Simulation summary

* hexagonal lanthanum oxide, Al at the La position (Al_La), charge -1, spin 1/2, about Cs symmetry, nucleus: La with 7 O at 2.35 to 2.70 Å, 6.81 Å from the atom with the most spin: DD-PBE0 on HSE06 geometries (remark: the cell is far too small for this state) site spin magnetisation (Voronoi-cell integration) 0.003 electrons
* single Mo adatom on Pt-substituted Co(0001) (Pt in 1/4 of the top layer): RPBE (remark: functionals disagree on its spin; the added element's arrangement is assumed) d_min(adatom–Co) at the saddle point of the lowest-energy hopping path 2.15 Å, height above the topmost atom of the clean surface at the saddle point of the lowest-barrier hop 1.62 Å, QTAIM (Bader) charge at the saddle point of the lowest-barrier hop 0.56 e, unsigned Hirshfeld spin moment of the adatom in the transition state for the easiest hop 2.52 Bohr magnetons
* gaseous TeO2Cl, name: chlorodioxotellurium: binary-encounter-Bethe (BEB) theory on Hartree-Fock orbitals with an ωB97M-V threshold (remark: not checked against measurements) maximum total electron ionization cross section σ_max 9.14 Å², energy of the electron-impact ionisation cross-section maximum 82 eV
* a-Si3N4 with F and NH (rearranged structure), recoil ejection of NH from the surface, 8.585 eV of recoil energy imparted along the outward normal to the entire NH moiety, attached via 2 N–Si bonds with its N lying 0.68 Å beneath the topmost atom, 1.16 nm² simulation cell, 0 K, single run: r2SCAN molecular dynamics (remark: a learned potential made the glass) sum of the sphere-projected local magnetic moments on the NH at 5.41 fs 0.00 Bohr magnetons, sum of the sphere-projected local magnetic moments on the NH at 12.38 fs 0.00 Bohr magnetons, sum of the sphere-projected local magnetic moments on the NH at 25.77 fs 1.06 Bohr magnetons, sum of the sphere-projected local magnetic moments on the NH at 45.09 fs 1.16 Bohr magnetons, sum of the sphere-projected local magnetic moments on the NH at 74.13 fs 1.23 Bohr magnetons, sum of the sphere-projected local magnetic moments on the NH at 109.61 fs 1.26 Bohr magnetons
* the reaction AlHCl* → AlCl* + H* on W(110): r2SCAN+rVV10//rev-vdW-DF2 (remark: the same calculation in rev-vdW-DF2 missed its lab check; no saddle, as the path falls straight to the products) energy of the highest point on the proposed path relative to the adsorbed reactant 0.01 eV
* α-quartz SiO2 (P3221), N on O's site next to N on O's site, charge -1, spin 1/2, about C1 symmetry, nucleus: Si with 3 O at 1.63 Å and 1 N at 1.67 Å, 1.67 Å from the atom with the most spin: r2SCAN on HSE06 geometries (remark: HSE06, which gave the structure, may spread the hole too far) site spin magnetisation (Voronoi-cell integration) 0.012 electrons
* a free-standing (111) film of 5 cation layers cut from cubic P-43m ZrO2, with 2 × (O replaced by 2 F) on each face per 45 Å² cell: PBEsol on r2SCAN+rVV10 geometries (remark: not checked against measurements; the film left that phase as it relaxed, and what it became depends on the search) slab excess energy over the bulk crystal and isolated HF and H2O at 0 K, divided by the combined area of both faces -0.333 J/m², energy with respect to the bulk monoclinic (P21/c) phase and isolated HF and H2O molecules at 0 K 6.4 meV per cation, absolute difference in E_vac between the top and bottom surfaces 0.00 eV
* indium zinc oxide (amorphous, 1 In per 3 Zn), Zn atom (neighbours O at 1.90, 1.97 and 1.99 Å; H at 1.70 Å; nearest metal Zn at 2.85 Å; 1.7 Å from the defect) at interstitial H (charge 0; as H on metal; nearest metals Zn at 1.6 Å, Zn at 1.7 Å, Zn at 2.8 Å, In at 2.9 Å and Zn at 3.4 Å): HSE06 on r2SCAN geometries (remark: a learned potential made the glass; the structure isn't a minimum in HSE06; this form is never the stable one in HSE06) s contribution to the local spin moment in the PAW sphere -0.005 electrons, spin-up minus spin-down p occupancy of the atom's PAW sphere 0.015 electrons, d-projected spin population within the atomic PAW sphere 0.031 electrons
* aluminum (Al), (111) single crystal, in-plane transport perpendicular to [10-1], fully diffuse surface scattering (p = 0): r2SCAN + a Boltzmann size-effect model film resistivity ρ at t = 5 nm, T = 295 K 6.97 μΩ-cm, film resistivity ρ at t = 10 nm, T = 295 K 4.66 μΩ-cm, film resistivity ρ at t = 20 nm, T = 295 K 3.41 μΩ-cm
* indium gallium oxide (amorphous, 1 In per 1 Ga), Ga atom (bonded to 5 O at 1.87 to 2.01 Å), undefected host, quenched structure no. 1: LAK on r2SCAN geometries (remark: such values missed their lab check; a learned potential made the glass) ⁷¹Ga NMR quadrupolar coupling parameter C_Q 15.7 MHz
* unmodified anatase TiO2(101), etch step *TiCl3 + HCl(g) → *TiCl3-Cl + H (on 1 O) (HCl splitting its H-Cl bond; once the site has reacted with 3 HCl), simulation cell with a 1.16 nm² cross-section parallel to the surface: r2SCAN+rVV10 (remark: other bonds change too; the product isn't quite the equation's) ZPE correction to the reaction energy (separated reactants → product) 0.15 eV
* (2×2)-O_hcp/Ru(0001) at θ_O = 0.25, surface O atom (bonded to Ru, and to Si of the adsorbate; 0.9 Å above the adsorbate-free surface's top heavy atom) beside reacted SiH3 (split into SiH2 (on O and Ru) and H (on Ru)), adsorbed at an areal density of 0.99/nm²: r2SCAN+rVV10 (remark: other products may be lower) d(O–Ru) 2.05 Å, oxygen–silicon bond distance to the adsorbate 1.62 Å